- 4H-SiC [P63mc], Ni on Si's site, 4H polytype, charge +1, spin 1/2, on the hexagonal site of Si, about Cs symmetry, nucleus: Si with 4 C at 1.87 to 1.89 Å, 3.13 Å from the atom with the most spin, mean of 2 alike: r2SCAN on HSE06 geometries (remark: the isotropic part lacks core polarization) isotropic HFCC of ²⁹Si -13.0 MHz, anisotropic ²⁹Si hyperfine constant b (A∥ = a + 2b) -2.13 MHz
- two-atom system of uncharged Cr and Pt in free space, lowest electronic state found, relative to the separate atoms: scalar-relativistic LDA (remark: not checked against measurements) interaction energy at a separation of 0.7 Å 711.1 eV, interaction energy at a separation of 0.8 Å 403.7 eV, interaction energy at a separation of 0.9 Å 236.3 eV
- α-quartz silicon(IV) oxide, Zn_Si, in its lowest form at each charge: HSEsol (remark: not checked against measurements) lowest principal elastic dipole moment at charge -2 and E_F = E_v (positive sign: defect expands the lattice) -0.4 eV, middle eigenvalue of the elastic dipole tensor, charge state -2, E_F at the valence band maximum (positive for lattice expansion) 0.1 eV, highest principal component of the elastic dipole tensor, P_max (charge state -2, Fermi level at the valence band maximum, positive for expansion of the host) 6.2 eV
- gas-phase ion-pair formation e⁻ + In(OMe)3 → In(OMe)2⁻ + OCH3⁺ (rearranged) + e⁻: ωB97M-V//ωB97X-D3(BJ) (remark: not checked against measurements) thermochemical threshold E_th(0 K) 7.38 eV
- reaction Rh(CH2CHCHCH2)Cp(g) + 18 H2O(g) → Rh(s) + 9 CO2(g) + 47/2 H2(g): ωB97M-V with measured sublimation enthalpies (remark: this method missed its lab check) change in enthalpy on reaction, ΔH, at 298 K 5.92 eV
- amorphous In-Ga-Zn oxide (In:Ga:Zn = 1:3:6), O atom (bonded to 1 In and 2 Zn; 2.67 Å from the defect) at an O vacancy (charge +2; the missing O was bonded to 1 In, 2 Ga and 1 Zn; nearest metals Zn at 2.3 Å, In at 2.6 Å, Ga at 2.8 Å, Ga at 2.9 Å and Ga at 3.1 Å): LAK on r2SCAN geometries (remark: such values missed their lab check; a learned potential made the glass) ¹⁷O quadrupolar coupling constant C_Q 5.64 MHz
- hydroxylated monoclinic ZrO2(-111), with 4.5 bridging OH per nm², surface O atom (bonded to N of the adsorbate; 2.1 Å above the adsorbate-free surface's top heavy atom) beside reacted NF3 (split into NO (with O from the slab, with no bond to the surface) and 3 × F (on Zr)), coverage 0.75 per nm²: r2SCAN+rVV10 (remark: other products may be lower) O–N bond length to the adsorbate 1.10 Å
- the reaction Pt(MeCp)(CH2)(CH3)2* → Pt(MeCp)(CH3)2* + CH2* on Si-terminated PtSi(011) (axes b < a < c): rev-vdW-DF2 (remark: this method puts whole depositions too far uphill) ΔE_rxn (species adsorbed separately) -0.17 eV
- monoclinic (P21/c) Hf0.5Zr0.5O2 with Sb on 18.8% of the cation sites and compensating vacancies on 4.69% of the O sites, stress-free, one quasi-random Hf13Zr13Sb6O61 cell: PBEsol (remark: not checked against measurements) direction-averaged optical permittivity 5.48
- low-k organosilicate glass (SiCOH) with a 1:3 CH3:Si ratio (Si₃₀C₁₀O₅₅H₃₀ supercell), one H2 molecule: r2SCAN+rVV10 (remark: not checked against measurements; the glass is a bond-switching model; in some cells the gas only turns or shifts at the saddle, or the top is approximate, as no saddle converged) median permeation activation energy E_P (5 cells, maximum along the most favorable pathway through the glass, measured from the free gas) 0.15 eV, permeation barrier height ΔE‡ + ΔZPE (highest point of the easiest path through the glass minus the free gas, median of 5 cells) 0.24 eV, activation energy for diffusion, from the most stable site to the top of the easiest path through the glass (median of 5 cells) 0.26 eV, zero-point-corrected migration barrier (maximum along the most favorable pathway through the glass, referenced to the deepest site, median of 5 simulation cells) 0.30 eV
- hydroxylated monoclinic HfO₂(1̄11) with 2.3 terminal OH, 2.3 bridging OH and 2.3 H₂O per nm², with CO adsorbed, coverage 0.76 per nm², intact: r2SCAN+rVV10 (remark: not checked against measurements) E_ads (negative for stable adsorption) -0.51 eV
- one nickel atom on an unsupported, defect-free monolayer of 1T-SnS₂: HSE06+rVV10 on r2SCAN+rVV10 geometries (remark: the same calculation in r2SCAN+rVV10 missed its lab check) maximum binding energy over all sites, relative to the free atom (positive = bound) 3.33 eV, transition-state energy for penetration relative to the free atom -1.32 eV